Within GGA-PBEsol, a substitutional silver impurity at the zinc site in Zn₄NbTi (No. 216) (1/16 substitution) is found to have a density of states within about 0.4 eV of the Fermi level of 0.995 states/eV per atom.

Within r²SCAN+rVV10, bixbyite In₂O₃ (No. 206) (remark: doubtful: it includes the strain energy of another functional's geometry) is found to have a formation energy of -1.92 eV/atom. In experiments on it, the formation enthalpy is -926 kJ/mol (C-M2O3 type, 298 K).

Al₅WTi₆ (No. 65) was studied in SevenNet-0 (machine-learned potential), where its formation energy equals -0.42 eV/atom.

Within r²SCAN, a neutral oxygen interstitial defect in GaZn₃Sr (No. 107) (supercell of 25 atoms) is found to have a density of states within about 0.4 eV of the Fermi level of 0.329 states/eV per atom.

CoSrN₂ (No. 64) was studied in HSE, where its theoretical band gap equals 0.00 eV.

Within GGA-PBEsol, the (110) surface of Mn2IrAl (F-43m) (4.1 Å film) is found to have a net magnetic moment of 2.00 μB/atom.

MoW₂ (No. 139) was studied in r²SCAN+SOC, where its volume equals 15.8 Å³/atom.

A substitutional titanium impurity at the vanadium site in Ni₉VMg₂ (No. 123) (1/4 substitution) was studied in r²SCAN+rVV10 (remark: doubtful: the average over energy may be far from the value at the Fermi level itself, and can even change the other way), where its density of states within about 0.4 eV of the Fermi level equals 0.664 states/eV per atom and its spin polarisation near the Fermi level equals -52.26 %.